Calculated properties

[DFT-r2SCAN] LiYCuIn (F-43m): volume per atom = 18.4 Å³ per atom
[r²SCAN+rVV10] AgZr2Se4 (Fd-3m): volume per atom = 24.8 Å³ per atom
[DFT-r2SCAN] ScMgRhCu (F-43m): volume per atom = 15.9 Å³ per atom
[DFT-r2SCAN] ScMoFe4 (F-43m): volume per atom = 13.7 Å³ per atom
[r²SCAN+U] Ra2MnUO6 (Fm-3m): volume per atom = 15.8 Å³ per atom
[DFT-r2SCAN] ZrTi2Pd4As4 (Pm): volume per atom = 17.3 Å³ per atom
[DFT-r2SCAN] Ti4V2Ga3 (C2/m): volume per atom = 15.5 Å³ per atom
[r²SCAN+U] KIn2PuCl6 (C2): volume per atom = 34.4 Å³ per atom